rhombohedral NiRhO3 in R3c, rhombohedral was studied in r2SCAN meta-GGA, where its formation energy equals -1.02 eV/atom.
Mn2SeS in P4/nmm was studied in r2SCAN meta-GGA, where its formation energy equals -0.96 eV/atom.
Within HSEsol, KCaBi in P4/nmm is found to have a formation energy of -0.82 eV/atom.
Within r²SCAN+rVV10, rhombohedral Cs6OCl4 in R-3c, rhombohedral is found to have a formation energy of -2.03 eV/atom.
Cd2OS in Pmc21 was studied in HSE06 hybrid DFT, where its formation energy equals -0.86 eV/atom.
Within r2SCAN meta-GGA, cubic NpMn2 in Fd-3m, cubic is found to have a formation energy of -0.02 eV/atom.
Within HSE06 hybrid DFT, SrAlGeCl in P3m1 is found to have a formation energy of -1.08 eV/atom.
monoclinic cobalt phosphosulfide in P2_1/c, monoclinic (spin polarisation off) was studied in r2SCAN meta-GGA, where its formation energy equals -0.61 eV/atom.